DFT results

| formula | system | functional | remark | log10 of the uptake selectivity for Ru(0001) over SiO2 (ratio of rates) at 150 °C |
|---|---|---|---|---|
| clean ruthenium (0001) versus OH-terminated amorphous SiO2 (4.1 OH/nm²) | initial uptake of tricarbonyl(trimethylenemethane)ruthenium after the inhibitor pentanenitrile (100 Pa; a layer with a one-molecule gap in each cell wherever it stays), precursor at 10 Pa | transition-state theory on rev-vdW-DF2//r2SCAN+rVV10 (no better than guessing on published processes) | this method missed its lab check on sticking probabilities; first steps on ideal surfaces, not a film's selectivity; one patch of a glass that a learned potential made; the reference surface relaxed to a lower form; the slab has a lower form; this approach missed its lab check on selectivity; uptake on Ru(0001) may be too high | 8.7 |